Computed values

BIn2NP2 [#8] by r²SCAN → density 5.118 g/cm³, average nearest-neighbor distance ⟨d_NN⟩ 1.935 Å, cell parameter a 11.85 Å, b lattice parameter 3.601 Å, cell length c 5.295 Å, conventional unit cell angle β 114.7 °
As4Li6LuY [#12] by HSE → density 4.900 g/cm³, average nearest-neighbor distance ⟨d_NN⟩ 2.601 Å, cell parameter a 15.28 Å, b lattice parameter 4.198 Å, cell length c 7.267 Å, conventional unit cell angle β 118.4 °
N2ScY [#65] by GGA-PBEsol → density 5.248 g/cm³, average nearest-neighbor distance ⟨d_NN⟩ 2.282 Å, cell parameter a 4.688 Å, b lattice parameter 13.98 Å, cell length c 4.689 Å, avg. NN distance at the Y site (6 neighbors) 2.360 Å
Al3Co6CuW2 [#107] by GGA-PBEsol → density 10.30 g/cm³, average nearest-neighbor distance ⟨d_NN⟩ 2.451 Å, cell parameter a 3.845 Å, cell length c 18.89 Å, average bond length from Al to its 8 closest atoms 2.433 Å, average bond length from Cu to its 8 closest atoms 2.449 Å
CuAl2-type NiZr2 by r²SCAN → density 7.296 g/cm³, average nearest-neighbor distance ⟨d_NN⟩ 2.707 Å, cell parameter a 6.473 Å, cell length c 5.240 Å, avg. NN distance at the Zr site (15 neighbors) 3.154 Å; vs experiment: density = 7.234 g/cm³ (single crystal, 293 K), a = 6.47, c = 5.24 Å (CuAl2 type, X-ray diffraction)
S2Sr3Te [#164] by r²SCAN → density 4.089 g/cm³, average nearest-neighbor distance ⟨d_NN⟩ 3.101 Å, cell parameter a 4.421 Å, cell length c 10.91 Å, avg. NN distance at the Sr site (6 neighbors) 3.136 Å
YPb [Cmcm] by r²SCAN → density 8.468 g/cm³, average nearest-neighbor distance ⟨d_NN⟩ 3.136 Å, cell parameter a 4.491 Å, b lattice parameter 11.68 Å, cell length c 4.430 Å, avg. NN distance at the Pb site (9 neighbors) 3.258 Å
Nb3WCN2 [Imm2] by r²SCAN → density 10.11 g/cm³, average nearest-neighbor distance ⟨d_NN⟩ 2.148 Å, cell parameter a 4.380 Å, b lattice parameter 4.401 Å, cell length c 8.565 Å, avg. NN distance at the W site (4 neighbors) 2.154 Å
ScInSb2Te6 [Imm2] by GGA-PBEsol → density 6.411 g/cm³, average nearest-neighbor distance ⟨d_NN⟩ 2.998 Å, cell parameter a 4.165 Å, b lattice parameter 6.104 Å, cell length c 23.82 Å, avg. NN distance at the Sc site (6 neighbors) 2.975 Å
Nb5Ta [#12] by r²SCAN → density 9.911 g/cm³, average nearest-neighbor distance ⟨d_NN⟩ 2.849 Å, cell parameter a 10.42 Å, b lattice parameter 3.306 Å, cell length c 6.607 Å, conventional unit cell angle β 108.1 °
AsPTe3 [Cm] by r2SCAN+D3(BJ) → density 5.743 g/cm³, average nearest-neighbor distance ⟨d_NN⟩ 2.634 Å, cell parameter a 14.51 Å, b lattice parameter 3.939 Å, cell length c 9.911 Å, conventional unit cell angle β 93.93 °
CaZnGeS4 [I-4] by r²SCAN → density 3.252 g/cm³, average nearest-neighbor distance ⟨d_NN⟩ 2.336 Å, cell parameter a 6.353 Å, cell length c 7.750 Å, avg. NN distance at the Ca site (4 neighbors) 2.945 Å
potassium metaaluminate (KAlO2) [#122] by r²SCAN → density 2.836 g/cm³, average nearest-neighbor distance ⟨d_NN⟩ 2.006 Å, cell parameter a 5.467 Å, cell length c 7.685 Å, average bond length from K to its 4 closest atoms 2.750 Å
BrClI4Lu2 [#6] by r2SCAN+D3(BJ) → density 5.646 g/cm³, average nearest-neighbor distance ⟨d_NN⟩ 2.898 Å, cell parameter a 8.062 Å, b lattice parameter 3.900 Å, cell length c 9.710 Å, conventional unit cell angle β 110.4 °
IrPd [#166] by r²SCAN → density 17.16 g/cm³, average nearest-neighbor distance ⟨d_NN⟩ 2.731 Å, cell parameter a 2.731 Å, cell length c 13.42 Å, avg. NN distance at the Ir site (12 neighbors) 2.734 Å
CaO8S2Sr [#148] by r²SCAN → density 3.439 g/cm³, average nearest-neighbor distance ⟨d_NN⟩ 1.663 Å, cell parameter a 4.957 Å, cell length c 21.77 Å, avg. NN distance at the Ca site (6 neighbors) 2.371 Å